First-principles data

formula & symmetry & case & method & result & measured \\
\hline
SnCa2Ba & Cmcm & (001)-plane biaxial strain: +0.8% & HSE & density of states within about 0.2 eV of the Fermi energy 0.214 states/eV per atom; strain energy 0.676 meV per atom; average in-plane stress (tensile positive) 0.324 GPa & - \\
wurtzite MgTe & - & ε_[11-20] = -1.5%, uniaxial & GGA-PBEsol & calculated minimum direct band gap 2.356 eV & unstrained MgTe (β, wurtzite, P63mc): band gap = 3.49 eV (direct) \\
ordered NbS0.5Se0.5Te & P3m1 & - & HISS+SOC & calculated bandgap energy 0.0 eV & - \\
zinc-blende CdTe & F-43m & - & Stillinger-Weber (force field) & longitudinal sound velocity v_l (polycrystalline) 3.435 km/s; polycrystalline shear wave velocity 1.843 km/s; Debye temperature Θ_D from the average sound velocity 189.2 K & longitudinal speed of sound = 3.35 km/s (zincblende), transverse speed of sound = 1.7 km/s (zincblende, 300 K), Debye temperature = 158 K (sphalerite, best fit to thermal property data) \\